## CaBiO₂I (space group I4mm)
DSH results
strong-absorption edge at α = 10 × 10⁴ cm⁻¹: 4.019 eV
R(589 nm): 14.69 %
index of refraction at 589 nm: 2.243
589 nm extinction coefficient: 0.000
index of refraction at 193 nm: 2.702
193 nm extinction coefficient: 1.541

## KNaCs₂Se₂ (space group P4mm)
r2SCAN meta-GGA results
strong-absorption edge at α = 10 × 10⁴ cm⁻¹: 3.002 eV
R(589 nm): 15.00 %
index of refraction at 589 nm: 2.264
589 nm extinction coefficient: 0.015
index of refraction at 193 nm: 1.231
193 nm extinction coefficient: 1.075

## BaSn₂S₃ (space group I4/mmm)
r2SCANh results
strong-absorption edge at α = 10 × 10⁴ cm⁻¹: 1.754 eV
R(589 nm): 40.65 %
index of refraction at 589 nm: 4.245
589 nm extinction coefficient: 1.050
index of refraction at 193 nm: 1.694
193 nm extinction coefficient: 1.261

## CaAg₂Se₂ (space group I4/mmm)
r2SCAN meta-GGA results
strong-absorption edge at α = 10 × 10⁴ cm⁻¹: 1.857 eV
R(589 nm): 37.12 %
index of refraction at 589 nm: 3.780
589 nm extinction coefficient: 1.095
index of refraction at 193 nm: 2.081
193 nm extinction coefficient: 1.649

## Ge₆SiO₈ (space group F4̄3m)
HSE06 hybrid DFT results
strong-absorption edge at α = 10 × 10⁴ cm⁻¹: 4.407 eV
R(589 nm): 11.64 %
index of refraction at 589 nm: 2.036
589 nm extinction coefficient: 0.000
index of refraction at 193 nm: 2.019
193 nm extinction coefficient: 1.174